C₂₂H₁₈O₂ (P1̄), at 1 gigapascals
functional: r²SCAN+D3(BJ)
remark: doubtful
effective mass of electrons: 7.03 m_e

SeO₂ (Pmc2₁)
functional: DFT (LDA)
effective mass of electrons: 1.15 m_e